Calculations on the gas-phase protolysis VCl4 + CH3CH(CH3)OH → V(CH3CH(CH3)O)Cl3 + HCl with transition-state theory with Eckart tunneling on PBE0-D3(BJ)//ωB97X-D3(BJ) (remark: the same calculation in ωB97M-V missed its lab check on rates) yield a log10 of the bimolecular rate constant in cm³/(molecule·s) at 100 °C (high-pressure limit) of -15.4, a log10 of the bimolecular rate constant in cm³/(molecule·s) at 200 °C (high-pressure limit) of -15.2, a log10 of the bimolecular rate constant in cm³/(molecule·s) at 300 °C (high-pressure limit) of -15.1 and a log10 of the bimolecular rate constant in cm³/(molecule·s) at 400 °C (high-pressure limit) of -15.0.

Calculations on an O atom (bonded to 1 In and 2 Zn; 2.97 Å from the defect) at interstitial H (charge -1; as H on metal; nearest metals In at 1.8 Å, In at 1.9 Å, Zn at 2.9 Å, In at 3.0 Å and In at 3.2 Å) in a-InZnO (In:Zn = 2:1) with HSE06 on r2SCAN geometries (remark: such values missed their lab check; a learned potential made the glass; usually not the lowest form at this charge) yield a ¹⁷O C_Q of 4.82 MHz.

With HSE, we obtain for interstitial Mg in BN (F-43m) (neutral) (remark: from a small supercell, whose images affect the defect strongly) a Mg–B distance to the 2nd nearest B atom of 1.88 angstrom, a k_stretch(Mg–B) for the 2nd closest B atom to Mg of 18.1 eV/Å², a distance from Mg to each of its 3rd to 4th closest B neighbors of 1.93 angstrom, a k_stretch(Mg–B) for the 3rd–4th nearest B of 15.7 eV/Å², a 4th to 5th shortest Mg–N interatomic distance of 1.97 angstrom and a Mg–N stretching force constant for the 4th to 5th nearest N atoms of 7.4 eV/Å².

Calculations on In on Sn's site next to Nb on Sn's site in rutile SnO2 (P42/mnm) (charge +1, spin 1/2, about Cs symmetry, nucleus: Sn with 6 O at 2.01 to 2.18 Å, 2.18 Å from the atom with the most spin) with r2SCAN on HSE06 geometries (remark: the isotropic part lacks core polarization) yield an isotropic ¹¹⁹Sn hyperfine coupling constant A_iso of 118 MHz and an A_dip(¹¹⁹Sn) (A∥ = A_iso + 2A_dip) of 4.82 MHz.

With r2SCAN ΔSCF on r2SCAN+rVV10 geometries, we obtain for a C atom (bonded to H, C and N; one of 2 alike) of intact adsorbed imidazole on dried a-SiO2 slab with a free OH coverage of 1.4 nm⁻² and strained Si exposed at the surface (coverage 0.69 per nm²) (remark: not checked against measurements; one small patch, and a learned potential made the glass; the surface is metastable, as it has a lower form) a core-level C 1s binding-energy shift (relative to C bonded to H, C and N in gaseous imidazole, a mean over 2 such atoms) of 1.59 eV, an initial-state part of the C 1s shift (relative to C bonded to H, C and N in gaseous imidazole, a mean over 2 such atoms) of 2.35 eV and a final-state (screening) part of the C 1s shift (relative to C bonded to H, C and N in gaseous imidazole, a mean over 2 such atoms) of -0.76 eV.

Calculations on the reaction SH* → S* + H* (decomposition of an adsorbed fragment; the group's H moves to a surface P atom that is three or more bonds from its site, and its S atom bonds to a surface Ga atom that is two bonds from its site) at two bonded surface atoms (Ga-SH and P-H) on GaP(110), otherwise clean (1.25 nm² cell) with RPBE//r2SCAN+rVV10 (remark: r2SCAN+rVV10 missed its lab check on barriers) yield an activation energy measured from the first image of the path of 0.75 eV and a backward barrier from an intermediate of 0.02 eV.

Calculations on the ligand transfer Cl* + CH3COOH → CH3COO* + HCl, which hands CH3COO to a top Mg atom (originally bonded to 5 Cl) on MgCl2(10-14) (1.56 nm² cell) with r2SCAN+rVV10 yield an atomic charge of the reacting Mg atom at the transition state from Bader analysis of 1.75 e, an atomic charge of the reacting Cl atom at the transition state from Bader analysis of -0.38 e and an atomic charge of the reacting H atom at the transition state from Bader analysis of 0.35 e.

Calculations on the gas-phase abstraction step [Ni(dmap)2] + CH3 → [Ni(CH3N(CH3)CHCH(CH3)O)(dmap)] + CH4 (dmap: 1-dimethylamino-2-propoxide) with transition-state theory with Eckart tunneling on PBE0-D3(BJ)//ωB97X-D3(BJ) (remark: not checked against measurements) yield a log10 of the bimolecular rate constant in cm³/(molecule·s) at 100 °C (high-pressure limit) of -16.4, a log10 of the bimolecular rate constant in cm³/(molecule·s) at 200 °C (high-pressure limit) of -15.8, a log10 of the bimolecular rate constant in cm³/(molecule·s) at 300 °C (high-pressure limit) of -15.3 and a log10 of the bimolecular rate constant in cm³/(molecule·s) at 400 °C (high-pressure limit) of -14.9.

Calculations on an ordered monolayer of the phosphonic acid C12H24F3O3P (R-PO(OH)2 → RPO3H* + H*, R = 12,12,12-trifluorododecyl, H* on a surface anion) on bare m-ZrO2(-111) surface with optB88-vdW on rev-vdW-DF2 geometries (remark: not checked against measurements; a small difference, which magnifies errors; at one density or more, a proton has passed between the heads, so the equation gives their average form; at one density or more, protons moved, so the layer isn't quite the equation's product) yield an incremental reaction energy per added molecule (2.25 → 4.51 nm⁻², negative if exothermic) of -3.1 eV.

Calculations on the H_i–F_O pair in hexagonal GeO2 (charge +1, spin 1/2, about C1 symmetry, nucleus: O with 2 Ge at 1.77 to 1.78 Å, 2.42 Å from the atom with the most spin) with PBEsol on HSE06 geometries (remark: this charge is never the stable one) yield a ¹⁷O Fermi contact term of -155 MHz, a ¹⁷O dipolar hyperfine coupling T (A∥ = a_iso + 2T) of -12.9 MHz and a site spin magnetisation (Voronoi-cell integration) of 0.111 electrons.

With HSE, we obtain for vanadium (V, which isn't a vacancy) on Ga's site in beta-Ga2O3 (C2/m) (charge 0, spin 1, on the Ga site with 6 O at a mean 2.00 Å, about Cs symmetry, nucleus: O with 2 Ga at 1.83 to 1.94 Å and 1 V at 1.98 Å, 1.98 Å from the atom with the most spin, mean of 2 alike) a principal component of A(¹⁷O) with the smallest absolute value of 1.26 MHz, a principal component of A(¹⁷O) with the second-largest magnitude of 1.57 MHz, a largest-magnitude principal value of the ¹⁷O hyperfine tensor of 4.65 MHz and a core-polarisation term of the isotropic ¹⁷O HFCC of 0.22 MHz.

Calculations on the reaction Sn(CH3CN)2* + 4 F* → Sn vacancy + SnF4(CH3CN)2(g) at a top Sn atom (originally bonded to 6 F) on (001)-oriented SnF4 surface (1.65 nm² cell) with RPBE//r2SCAN+rVV10 (remark: not checked against measurements; a state may be metastable) yield an energy to desorb the etch product of 1.27 eV.